Crystal & Symmetry & System & Theory & Remark & Fermi contact hyperfine parameter a of ¹¹⁵In [MHz] & Axial hyperfine parameter b for indium-115 (with A∥ = a + 2b) [MHz] \\
\hline
InGaZnO4 & P2/m & Li on Zn's site next to W on In's site, Ga and Zn ordered in rows, charge 0, spin 1, on the In site with 6 O at a mean 2.19 Å, about C1 symmetry, nucleus: In with 6 O at 2.14 to 2.23 Å, 3.33 Å from the atom with the most spin, mean of 2 alike & DD-PBE0 on HSE06 geometries & sensitive to the k-mesh; the isotropic part lacks core polarization & 227 & 2.56 \\
cubic indium(III) oxide & - & nitrogen at the oxygen position adjacent to zinc at the indium position, charge +3, spin 1/2, on the In site with 6 O at a mean 2.19 Å, about C1 symmetry, nucleus: In with 6 O at 2.11 to 2.29 Å, 3.1 Å from the atom with the most spin & r2SCAN on HSE06 geometries & the isotropic part lacks core polarization & 103 & 6.20 \\